Cd6S5Se [P-3m1, no. 164]
functional: PBEsol
V/N: 20.1 Å3/atom

La2Ru2Zn [Immm, no. 71]
functional: BEEF-vdW
remark: doubtful: it includes the strain energy of another functional's geometry
E_f: -0.28 eV per atom

AlB2P3 [P3m1, no. 156], at 10 GPa
functional: HSE03
D(E) averaged from about 0.4 eV below to about 0.4 eV above EF: 0.123 states/eV per atom

CuAl5 [P-1, no. 2]
functional: v2-sregTM
D(E) averaged from about 0.2 eV below to about 0.2 eV above EF: 0.344 states/eV per atom

MgZnGeSiP4 [I-4, no. 82]
functional: PBEsol
reciprocal of the direction-averaged inverse hole effective mass: 0.324 m0
G_VRH: 39.72 GPa
VRH-averaged elastic modulus E: 102.1 GPa
elastic modulus C11: 117.5 GPa
elastic modulus C12: 58.43 GPa
elastic modulus C13: 62.90 GPa

ZrSi2C3 [Imm2, no. 44], -2.4% biaxial strain in the (100) plane
functional: r2SCAN
elastic strain energy: 21.45 meV atom⁻¹
half-trace of the in-plane stress tensor (compression negative): -12.05 GPa

ZrRuRhGa [F-43m, no. 216], +1.12% shear strain between [110] and [001]
functional: PBEsol
lowest ω_opt(Γ) (< 0 if imaginary): 177.8 cm-1

RbLiCd3O4 [Cm, no. 8], +1% uniaxial strain along [010], other dimensions held
functional: r2SCAN
elastic strain energy: 0.544 meV atom⁻¹
σ (uniaxial, tension positive): 1.107 GPa

rock-salt ZnO [Fm-3m], -1.5% uniaxial strain along [001]
functional: DD-RSH-CAM
theoretical energy band gap: 3.69 eV
experiment: unstrained ZnO (phase not stated): band gap = 3.2 eV (probably optical gap)

MnFeCoSn [Pmmm, no. 47]
functional: OFR2
V/N: 13.4 Å3/atom

BaZnAl3 [I4mm, no. 107]
functional: r2SCAN
room-temperature resistivity: 22.7 μΩ-cm

Rb2Li2HfSe4 [C222, no. 21]
functional: PBEsol
bulk elastic modulus: 17 GPa

Y4AsP2Se [P2/m, no. 10], -1.5% biaxial strain in the (001) plane
functional: PET-OMat-S (machine-learned potential)
remark: without LO-TO splitting
maximum zone-center phonon frequency (no LO-TO splitting): 302 cm-1

LiNi2IO6 [R3, no. 146]
functional: HSE06
net spin moment: 0.00 μB per atom

PbZn3S2Se2 [Pm]
functional: LDA
remark: without LO-TO splitting
maximum zone-center phonon frequency (no LO-TO splitting): 342 cm-1

BFCl2 [Cmcm, no. 63]
functional: optB88-vdW
remark: without LO-TO splitting
maximum zone-center phonon frequency (no LO-TO splitting): 1186 cm-1